DFT results

According to HSE, AgZrPO<sub>5</sub> (#15) (remark: doubtful: it includes the strain energy of another functional's geometry) has an enthalpy of formation of -2.50 eV per atom.
According to SevenNet-0 (machine-learned potential), SrCa3S4 (R-3m) has an enthalpy of formation of -2.14 eV per atom.
According to r²SCAN, RbMgBiBr<sub>6</sub> (#149) has an enthalpy of formation of -1.52 eV per atom.
According to DFT-LDA, Zr<sub>2</sub>PtSi<sub>2</sub> (#127) (remark: doubtful: it includes the strain energy of another functional's geometry) has an enthalpy of formation of -1.09 eV per atom.
According to SOGGA, LiCuAl2O4 (R-3m) (2 + 2 superlattice) has an enthalpy of formation of -2.30 eV per atom.
According to r²SCAN, MgCdSnS<sub>3</sub> (#156) has an enthalpy of formation of -0.89 eV per atom.
According to r²SCAN, NiCu4 (I4/m) has an enthalpy of formation of 0.02 eV per atom.
According to GGA-PBEsol, HfZr5In3N3 (Cm) has an enthalpy of formation of -1.19 eV per atom.
At the SevenNet-0 (machine-learned potential) level, VTi3Si2Ge2 (Pm) shows an enthalpy of formation of -0.62 eV per atom.
At the MS2 level, Ca<sub>3</sub>PdAg<sub>2</sub> (#123) shows an enthalpy of formation of -0.33 eV per atom.
At the optB86b-vdW level, CaThF<sub>6</sub> (#225) (remark: doubtful: it includes the strain energy of another functional's geometry) shows an enthalpy of formation of -4.10 eV per atom.
At the r²SCAN level, ordered SrSe<sub>0.5</sub>Te<sub>0.5</sub> (#166) shows an enthalpy of formation of -2.20 eV per atom.
At the PET-OMat-S (machine-learned potential) level, TaPtSi (#186) shows an enthalpy of formation of -0.54 eV per atom.
At the GGA-PBEsol level, SrAl<sub>2</sub>Y (#225) shows an enthalpy of formation of -0.19 eV per atom.
According to HSE, Ga<sub>3</sub>BAs<sub>4</sub> (#160) (remark: doubtful: it includes the strain energy of another functional's geometry) has an enthalpy of formation of -0.21 eV per atom.
According to DFT-LDA, YScO<sub>3</sub> (#74) has an enthalpy of formation of -4.08 eV per atom.
At the GGA-PBEsol level, Sc<sub>2</sub>MnFeAu<sub>8</sub> (#139) shows an enthalpy of formation of -0.38 eV per atom.
At the r²SCAN level, CaAg<sub>2</sub>SiSe<sub>2</sub>S<sub>2</sub> (#5) shows an enthalpy of formation of -0.88 eV per atom.
At the GGA-PBEsol level, KAuI<sub>2</sub> (#12) shows an enthalpy of formation of -0.84 eV per atom.
According to PBEsol+D3(BJ), K<sub>2</sub>Mg<sub>3</sub>GeP<sub>4</sub> (#21) (remark: doubtful: it includes the strain energy of another functional's geometry) has an enthalpy of formation of -0.49 eV per atom.
At the HSE level, RbZnSb (#187) (remark: doubtful: it includes the strain energy of another functional's geometry) shows an enthalpy of formation of -0.46 eV per atom.
At the r²SCAN level, Ca<sub>2</sub>MgY (#99) shows an enthalpy of formation of 0.00 eV per atom.
At the r²SCAN level, ordered Mg<sub>0.4</sub>Zn<sub>0.4</sub>Cd<sub>0.2</sub>O (#8) shows an enthalpy of formation of -2.01 eV per atom.
At the r²SCAN level, Ba<sub>3</sub>CaBiTe<sub>2</sub>Br (#71) shows an enthalpy of formation of -1.85 eV per atom.
At the TPSS level, CrGaV<sub>2</sub>O<sub>8</sub> (#12) (remark: doubtful: it includes the strain energy of another functional's geometry) shows an enthalpy of formation of -2.10 eV per atom.
According to SevenNet-0 (machine-learned potential), BaTiAs<sub>2</sub>O<sub>8</sub> (#147) has an enthalpy of formation of -2.11 eV per atom.
According to OFR2, ordered TaSi<sub>0.75</sub>Ge<sub>0.25</sub> (#12) (remark: doubtful: it includes the strain energy of another functional's geometry) has an enthalpy of formation of -0.18 eV per atom.
At the PET-OMat-S (machine-learned potential) level, Zr2NbC3 (I4/mmm) shows an enthalpy of formation of -0.79 eV per atom.
According to DFT-LDA, Na<sub>2</sub>ZnSiTe<sub>4</sub> (#82) has an enthalpy of formation of -0.45 eV per atom.
At the DFT-LDA level, MoAs<sub>2</sub> (#12) (initially C2/m) (remark: doubtful: it includes the strain energy of another functional's geometry) shows an enthalpy of formation of -0.31 eV per atom.
At the GGA-PBEsol level, ordered Hf<sub>0.5</sub>Ti<sub>1.5</sub>Cu (#99) shows an enthalpy of formation of -0.12 eV per atom.
According to r²SCAN, Sr2CoAuP (P4/mmm) has an enthalpy of formation of -0.49 eV per atom.